Computed values

When a (0001)-oriented surface of CsYZn2Se4 [P-3m1] is calculated with r2SCAN+rVV10, the valence band maximum below the vacuum level is 1.34 eV.

We ran r2SCAN+rVV10 on a (0001)-oriented surface of HgCd2Br4Cl2 [R-3m] and found that its valence band maximum below the vacuum level is 7.25 eV.

We ran vdW-DF-cx on a (001)-oriented surface of SmSCl [Pmmn] (remark: 4f levels left out) and found that its valence band maximum below the vacuum level is 6.72 eV.

We ran r2SCAN+rVV10 on a (0001)-oriented surface of LiMgCl3 [R-3] and found that its valence band maximum below the vacuum level is 8.73 eV.

We ran vdW-DF-cx on a (0001)-oriented surface of SnGeO3 [R-3] and found that its valence band maximum below the vacuum level is 5.25 eV.

We ran r2SCAN+rVV10 on a (100)-oriented surface of LiZnVS4 [I-4] and found that its valence band maximum below the vacuum level is 6.53 eV.

When the (001) surface of LuSBr [Pmmn] is calculated with r2SCAN+D4, the valence band maximum below the vacuum level is 7.07 eV.

When the (11-20) surface of ZnAl2Rh2O7 [R3m] is calculated with DFT (r2SCAN), the valence band maximum below the vacuum level is 5.19 eV.

When a (0001)-oriented surface of Cs2Pt [P63/mmc] is calculated with DFT (PBE), the valence band maximum below the vacuum level is 1.99 eV.

We ran r2SCAN+rVV10 on the (010) surface of PbSi2O5 [Pmn21] and found that its valence band maximum below the vacuum level is 6.33 eV.

When a (101)-oriented surface of Ca(NH2)2 [I41/amd] is calculated with r2SCAN+rVV10, the valence band maximum below the vacuum level is 4.91 eV.

We ran r2SCAN+rVV10 on the (10-14) surface of Sr2CuO2Br [R-3m] and found that its valence band maximum below the vacuum level is 3.85 eV.

When a (001)-oriented surface of TlPb2Cl2F5 [C2/m] is calculated with r2SCAN+rVV10, the valence band maximum below the vacuum level is 6.81 eV.

We ran r2SCAN+rVV10 on a (11-1)-oriented surface of monoclinic NaN3 and found that its valence band maximum below the vacuum level is 5.50 eV.

When the (100) surface of SrBeO2 [I-42d] is calculated with DFT (r2SCAN), the valence band maximum below the vacuum level is 4.05 eV.

When a (0001)-oriented surface of ordered K0.5Na1.5ThP2 [P-3m1] is calculated with r2SCAN+rVV10, the valence band maximum below the vacuum level is 2.01 eV.

We ran r2SCAN+D4 on a (001)-oriented surface of LaSI [P4/nmm] and found that its valence band maximum below the vacuum level is 6.38 eV.

We ran r2SCAN+rVV10 on a (11-22)-oriented surface of LiBaAs [P-6m2] and found that its valence band maximum below the vacuum level is 3.52 eV.

Experimentally, CuSbS2 (Pnma) has an ionisation energy of 4.98 eV (surface cleaned in vacuo, no thermal treatment, Sb- and S-rich surface, XPS). When a (001)-oriented surface of chalcostibite CuSbS2 is calculated with DFT (PBE), the valence band maximum below the vacuum level is 5.24 eV.

When the (101) surface of Li2CN2 [I4/mmm] is calculated with r2SCAN+rVV10, the valence band maximum below the vacuum level is 4.67 eV.

We ran r2SCAN+D4 on a (001)-oriented surface of Li7O2I3 [I4/mmm] and found that its valence band maximum below the vacuum level is 6.10 eV.

When a (0001)-oriented surface of AcOF [R-3m] is calculated with r2SCAN+rVV10, the valence band maximum below the vacuum level is 5.46 eV.

We ran DFT (r2SCAN) on a (103)-oriented surface of Li2BaO2 [I4/mcm] and found that its valence band maximum below the vacuum level is 3.40 eV.

We ran r2SCAN+rVV10 on a (001)-oriented surface of ScPS4 [C2/m] and found that its valence band maximum below the vacuum level is 6.63 eV.

We ran DFT (r2SCAN) on a (100)-oriented surface of ZnBe2O3 [Imm2] and found that its valence band maximum below the vacuum level is 6.73 eV.

We ran DFT (r2SCAN) on a (01-12)-oriented surface of alpha-CuGaO2 and found that its valence band maximum below the vacuum level is 4.91 eV.

We ran r2SCAN+rVV10 on the (10-14) surface of Ba2CuO2Cl [R-3m] and found that its valence band maximum below the vacuum level is 3.46 eV.

We ran rev-vdW-DF2 on a (0001)-oriented surface of 2H-PbI2 and found that its valence band maximum below the vacuum level is 6.46 eV.

When the (111) surface of TlBaOBr [Pmmn] is calculated with rev-vdW-DF2, the valence band maximum below the vacuum level is 4.22 eV.

We ran DFT (PBE) on the (101) surface of BaCaSi [Pnma] and found that its valence band maximum below the vacuum level is 2.36 eV.

When a (01-12)-oriented surface of ordered Hg0.5Zn0.5O [R-3m] is calculated with r2SCAN+rVV10, the valence band maximum below the vacuum level is 5.34 eV.

When SnS2 (P-3m1) is measured, the ionisation energy is 6.54 eV. When a (111)-oriented surface of SnS2 [Fd-3m] is calculated with r2SCAN+rVV10, the valence band maximum below the vacuum level is 6.00 eV.